Calculated properties

hybrid DFT (HSE06) run on Mn3PdO8 [R-3m, #166] finished: largest unsigned sphere-projected magnetic moment among manganese sites = 2.72 μB
r2SCAN+rVV10 run on C17H11CoN3O4 [Pc, #7] finished: average Bader volume per Co atom = 9.6 Å^3, average Bader volume per C atom = 10.2 Å^3, average Bader volume per O atom = 15.6 Å^3, average Bader volume per N atom = 13.2 Å^3, average Bader volume per H atom = 5.8 Å^3